| crystal | symmetry | case | theory | remark | surface energy [J/m^2] | observed |
|---|---|---|---|---|---|---|
| MgCdZn₃S₅ (11-20) surface | R3m | 5.8 Å thick film | PET-OMat-S (machine-learned potential) | - | 0.41 | - |
| delafossite LaCuO2 | R-3m | (10-10) surface, 7.8 Å film | MACE-MPA-0+D3(BJ) (machine-learned potential) | - | 1.67 | - |
| HfTiN (010) surface | Cmmm | 3.7 Å thick film | PBEsol | - | 2.72 | - |
| HfTiSe4 | I41/amd | (110) surface, 6.2 Å film | LDA | doubtful: it includes the strain energy of another functional's geometry | 0.34 | - |
| indium antimonide (110) surface | - | 13.8 Å thick film | r²SCAN | - | 0.44 | - |
| rock-salt scandium nitride (110) surface | - | 11.1 Å thick film | LDA | doubtful: it includes the strain energy of another functional's geometry | 3.16 | - |
| barium (111) surface | Fm-3m | 7.1 Å thick film | PBEsol | - | 0.35 | - |
| In₂AlN₃ (010) surface | Imm2 | 15.2 Å thick film | PBE | doubtful: it includes the strain energy of another functional's geometry | 1.50 | - |
| alpha-quartz silica (10-10) surface | - | 5.7 Å thick film | Vashishta (force field) | - | 0.29 | surface energy 1.03 J/m² (quartz, (10-10) face) |
| TiNiGe₂ (100) surface | Pmn2₁ | 7.7 Å thick film | MACE-MPA-0 (machine-learned potential) | - | 1.24 | - |
| YSc2N3 | Immm | (010) surface, 9.3 Å film | MACE-MPA-0+D3(BJ) (machine-learned potential) | - | 1.68 | - |
| ScGaAlN₃ (010) surface | Imm2 | 8.8 Å thick film | PBE | - | 0.91 | - |
| NbMo2 | Fmmm | (010) surface, 11.3 Å film | PBE | doubtful: it includes the strain energy of another functional's geometry | 2.58 | - |
| TiNiGeSi (100) surface | Pmn2₁ | 3.8 Å thick film | MACE-MPA-0 (machine-learned potential) | - | 1.22 | - |
| CaBe2Ge2-type LaNi₂As₂ (100) surface | - | 8.5 Å thick film | PET-OMat-S (machine-learned potential) | - | 0.88 | - |
| γ-copper(I) bromide (110) surface | F-43m | 4.0 Å thick film | RPBE | doubtful: it includes the strain energy of another functional's geometry | -0.03 | - |